| crystal | case | functional | remark | d_min(I–Co), adsorbate I to surface Co [angstrom] | d_min(I–Si), adsorbate I to surface Si [angstrom] |
|---|---|---|---|---|---|
| atomic I adsorbed on Co/Si-terminated CoSi(100) precovered with 5.1 I per nm² | 1.17 nm² cell | rev-vdW-DF2 | the layer rearranges into a higher form than its reference, and a lower one may exist; the search may have missed a lower arrangement of the layer | 2.52 | 2.85 |